DFT results

Q: What does BEEF-vdW give for HfTe2 (P-3m1)?
A: The density of states within about 0.4 eV of the Fermi level is 0.272 states/eV per atom.

Task: estimate the HSE06 result for Ni2 Ti1 (Fd-3m).
Answer: density of states within about 0.4 eV of the Fermi level 0.776 states/eV per atom

Q: What does PBEsol give for ordered Ba0.25Sr0.75GaSi (P-6m2)?
A: The density of states within about 0.4 eV of the Fermi level is 0.393 states/eV per atom, the shear modulus (Hill average) is 43.14 GPa, the Young's modulus (Hill average) is 103.4 GPa, the elastic constant C11 is 135.8 GPa, the elastic constant C12 is 39.33 GPa and the elastic constant C13 is 25.10 GPa.

Task: estimate the r2SCAN+rVV10 result for Mn2 W1 (I4/mmm).
Answer: density of states within about 0.4 eV of the Fermi level 0.794 states/eV per atom, spin polarisation near the Fermi level -40.39 % and largest spin moment on one atom 3.015 μB